DFT-r2SCAN run on TaCoAl2 in P4/mmm, (110) surface, 12.0 Å film finished: calculated bandgap = 0.00 eV
DFT-r2SCAN run on CHf5N7Nb3 in Pm, #6 finished: density of states within about 0.4 eV of the Fermi energy = 0.367 states/eV per atom